Simulation summary

Ba2Sb2O5 [Pnma] was studied in r²SCAN, where its cell volume per atom equals 20.9 Å³ per atom.
Within r²SCAN, K2AgCuF6 [Fm-3m] is found to have a cell volume per atom of 14.7 Å³ per atom.
CsRbInBr3 [Cmmm] was studied in r²SCAN+rVV10, where its cell volume per atom equals 37.8 Å³ per atom.
Within r²SCAN+rVV10, InIrBr6 [C2] is found to have a cell volume per atom of 28.7 Å³ per atom.
Cr2PaSe6 [C2/m] was studied in r²SCAN+rVV10, where its cell volume per atom equals 24.2 Å³ per atom.
Within r²SCAN, Na2CmF6 [P-3] is found to have a cell volume per atom of 12.4 Å³ per atom.
Within r²SCAN+rVV10, Yb3SbBr3 [Pm-3m] is found to have a cell volume per atom of 30.6 Å³ per atom.
SrCaTiNbO6 [F-43m] was studied in r²SCAN+U, where its cell volume per atom equals 12.3 Å³ per atom.